Crystal & Space group & Case & Theory & E$_{surf}$ [J/m^2] \\
\hline
WSc$_{6}$O$_{12}$ & R-3, rhombohedral & (10-11)-oriented surface, terminated by 2 O, with Sc beneath & DFT (r2SCAN) & 1.47 \\
RuTmGe & Pnma, orthorhombic & (100)-oriented surface, Tm-terminated, with Ru beneath & DFT (r2SCAN) & 1.76 \\
VO2(M1) & P21/c & (010) surface, ending in O over V & DFT (r2SCAN) & 0.69 \\
FeNaKSi$_{4}$O$_{10}$ & P-1, triclinic & (001)-oriented surface, O-terminated, with O and NaFe beneath & r2SCAN+U & 0.72 \\
In$_{2}$CuPSe$_{2}$ & I-4m2, tetragonal & (116)-oriented surface, Se-terminated, with CuIn$_{2}$P beneath & r2SCAN+rVV10 & 0.65 \\
CuHg2AlTe4 & Pmn21 & (110) surface, ending in Al over Te & r2SCAN+rVV10 & 0.36 \\
ordered Hg$_{0.25}$Zn$_{0.75}$S & Pmn2$_{1}$, orthorhombic & (110)-oriented surface, S-terminated, with Zn and S beneath & DFT (r2SCAN) & 0.46 \\
BiSnK$_{2}$ & Pbcm, orthorhombic & (100)-oriented surface, K-terminated, with Bi beneath & r2SCAN+rVV10 & 0.39 \\